DFT results

crystal  case  theory  remark  result
bare Mo(110)  Mo(CO)6 adsorbed on a full inhibitor layer of HCOOH (bound by HCOOH → CHO2* + ½ H2; 7.2 per nm²), less one molecule per cell,, 1.54 nm² cell  transition-state theory on r2SCAN+rVV10  not checked against measurements; with estimated vibrations  base-10 logarithm of the Arrhenius A factor for non-dissociative desorption in s⁻¹ at 250 °C 20.5; log10 of the molecular desorption rate constant in s⁻¹ at 150 °C 8.3; log10 of the molecular desorption rate constant in s⁻¹ at 250 °C 10.7; log10 of the molecular desorption rate constant in s⁻¹ at 350 °C 12.3
NH2/NH3-terminated AlN(0001) (75%/25% of top-layer Al sites) after N-H* + MoOF4 → N-MoOF3* + HF  H2 adsorbed, lateral cell area: 1.00 nm²  transition-state theory on r2SCAN+rVV10  not checked against measurements; the polar slab has an unscreened field; the precursor's own reaction is doubtful; the reference surface relaxed to a lower form  base-10 logarithm of the Arrhenius A factor for non-dissociative desorption in s⁻¹ at 250 °C 12.8; log10 of the molecular desorption rate constant in s⁻¹ at 150 °C 12.8; log10 of the molecular desorption rate constant in s⁻¹ at 250 °C 12.9; log10 of the molecular desorption rate constant in s⁻¹ at 350 °C 12.8; log10 of the molecular desorption rate constant in s⁻¹ at 450 °C 12.8
β-Si3N4(0001) with 6.0 OH and 6.0 NH per nm², carrying the product of O-H* + Mo(PhEt)2 → O-Mo(PhEt)(PhEt·H)*  H2 adsorbed, lateral cell area: 1.50 nm²  transition-state theory on r2SCAN+rVV10  not checked against measurements; the reference surface relaxed to a lower form; the slab has a lower form  base-10 logarithm of the Arrhenius A factor for non-dissociative desorption in s⁻¹ at 250 °C 12.8; log10 of the molecular desorption rate constant in s⁻¹ at 250 °C 13.0; log10 of the molecular desorption rate constant in s⁻¹ at 350 °C 13.0; log10 of the molecular desorption rate constant in s⁻¹ at 450 °C 12.9
clean (110) surface of tungsten  MoCl5 adsorbed on a full inhibitor layer of HCOOH (bound by HCOOH → CHO2* + ½ H2; 7.4 per nm²), lateral cell area: 1.48 nm²  transition-state theory on r2SCAN+rVV10  not checked against measurements; with estimated vibrations  base-10 logarithm of the Arrhenius A factor for non-dissociative desorption in s⁻¹ at 400 °C 18.7; log10 of the molecular desorption rate constant in s⁻¹ at 250 °C 0.2; log10 of the molecular desorption rate constant in s⁻¹ at 400 °C 4.4; log10 of the molecular desorption rate constant in s⁻¹ at 550 °C 7.0
non-crystalline SiO2 with 4.1 surface OH groups per square nanometer  H2 adsorbed on a full inhibitor layer of dichlorodimethylsilane (bound by SiMe2Cl2 + H* → SiC2H6Cl* + HCl; 2.8 per nm²), lateral cell area: 1.45 nm²  transition-state theory on r2SCAN+rVV10  this method missed its lab check on layers' densities and losses; one patch of a glass that a learned potential made; the slab has a lower form  base-10 logarithm of the Arrhenius A factor for non-dissociative desorption in s⁻¹ at 250 °C 12.6; log10 of the molecular desorption rate constant in s⁻¹ at 250 °C 12.9; log10 of the molecular desorption rate constant in s⁻¹ at 350 °C 12.9; log10 of the molecular desorption rate constant in s⁻¹ at 450 °C 12.8
Si(100)-(2×1), with one H on each dimer atom, carrying the product of Ru(chd)(CO)3 → Ru(chd)(CO)2* + CO  H2 adsorbed, lateral cell area: 1.18 nm²  transition-state theory on r2SCAN+rVV10  not checked against measurements  base-10 logarithm of the Arrhenius A factor for non-dissociative desorption in s⁻¹ at 250 °C 12.4; log10 of the molecular desorption rate constant in s⁻¹ at 150 °C 12.8; log10 of the molecular desorption rate constant in s⁻¹ at 250 °C 12.7; log10 of the molecular desorption rate constant in s⁻¹ at 350 °C 12.7; log10 of the molecular desorption rate constant in s⁻¹ at 450 °C 12.6
a-MoO3 (4.1 OH nm⁻²), modelling the native oxide of molybdenum, bearing the surface product of O-H* + MoF6 → O-MoF5* + HF  H2 adsorbed, lateral cell area: 1.46 nm²  transition-state theory on r2SCAN+rVV10  not checked against measurements; one patch of a glass that a learned potential made; the precursor's own reaction is doubtful  base-10 logarithm of the Arrhenius A factor for non-dissociative desorption in s⁻¹ at 250 °C 12.5; log10 of the molecular desorption rate constant in s⁻¹ at 150 °C 12.7; log10 of the molecular desorption rate constant in s⁻¹ at 250 °C 12.6; log10 of the molecular desorption rate constant in s⁻¹ at 350 °C 12.6; log10 of the molecular desorption rate constant in s⁻¹ at 450 °C 12.6
clean (0001) surface of ruthenium  HfCl4 adsorbed on a full inhibitor layer of benzenethiol (bound by PhSH → C6H5S* + ½ H2; 1.9 per nm²), lateral cell area: 1.57 nm²  transition-state theory on r2SCAN+rVV10  not checked against measurements; with estimated vibrations  base-10 logarithm of the Arrhenius A factor for non-dissociative desorption in s⁻¹ at 250 °C 17.6
clean (111) surface of platinum  H2 adsorbed on a full inhibitor layer of butanethiol (bound by BuSH → C4H9S* + ½ H2; 5.4 per nm²), lateral cell area: 1.67 nm²  transition-state theory on r2SCAN+rVV10  this method missed its lab check on layers' densities and losses; the reference surface relaxed to a lower form  base-10 logarithm of the Arrhenius A factor for non-dissociative desorption in s⁻¹ at 250 °C 10.8; log10 of the molecular desorption rate constant in s⁻¹ at 150 °C 11.6; log10 of the molecular desorption rate constant in s⁻¹ at 250 °C 11.5; log10 of the molecular desorption rate constant in s⁻¹ at 350 °C 11.3; log10 of the molecular desorption rate constant in s⁻¹ at 450 °C 11.2
amorphous WO3 with 4.1 OH per nm² (a model of tungsten's native oxide), carrying the product of O-H* + Ru(cymene)(chd) → O-Ru(chd)(cymene·H)*  H2 adsorbed, lateral cell area: 1.46 nm²  transition-state theory on r2SCAN+rVV10  not checked against measurements; one patch of a glass that a learned potential made  base-10 logarithm of the Arrhenius A factor for non-dissociative desorption in s⁻¹ at 250 °C 12.0; log10 of the molecular desorption rate constant in s⁻¹ at 150 °C 12.4; log10 of the molecular desorption rate constant in s⁻¹ at 250 °C 12.4; log10 of the molecular desorption rate constant in s⁻¹ at 350 °C 12.3; log10 of the molecular desorption rate constant in s⁻¹ at 450 °C 12.2
non-crystalline Ta2O5 with 4.7 surface OH groups per square nanometer  H2 adsorbed on a full inhibitor layer of ethanol (bound by EtOH + OH* → C2H5O* + H2O; 4.7 per nm²), lateral cell area: 1.27 nm²  transition-state theory on r2SCAN+rVV10  this method missed its lab check on layers' densities and losses; one patch of a glass that a learned potential made; the slab has a lower form  base-10 logarithm of the Arrhenius A factor for non-dissociative desorption in s⁻¹ at 250 °C 12.7; log10 of the molecular desorption rate constant in s⁻¹ at 150 °C 12.8; log10 of the molecular desorption rate constant in s⁻¹ at 250 °C 12.8; log10 of the molecular desorption rate constant in s⁻¹ at 350 °C 12.8; log10 of the molecular desorption rate constant in s⁻¹ at 450 °C 12.7